Calculated properties

Q: What does DFT (PBEsol) give for Sr4AlGa3Ge4 [P-6m2] (remark: doubtful: the cell and its end members may not have kept one structure)?
A: The energy of mixing from SrAlGe and SrGaGe in the P-6m2 structure is 0.955 meV/atom.

Task: estimate the DFT (r2SCAN) result for Sr4Al3GaGe4 [P-6m2] (remark: doubtful: the cell and its end members may not have kept one structure).
Answer: energy of mixing from SrAlGe and SrGaGe in the P-6m2 structure 1.064 meV/atom